DFT results

Formula	Case	Method	Remark	Desorption energy of the gaseous product [eV]
amorphous SiO2 terminated with free OH groups at 1.4 per nm²	etch step (*O)2SiF2 + HF(g) + NH3(g) → (*O)SiF3 + *OH + NH3(g) (HF breaking the Si-O back bond, with NH3 as the proton's relay; once the site has reacted with 1 HF), Si center, neighbors before reaction F (1.58 Å), F (1.58 Å), O (1.59 Å) and O (1.60 Å), scission of the 1.60 Å bond, 1.45 nm² cell	HSE06-D3(BJ)//r2SCAN+rVV10	not checked against measurements; a better way to the gas may need less; one patch of a glass that a learned potential made; one site of one small amorphous model; the surface is metastable, as it has a lower form	0.67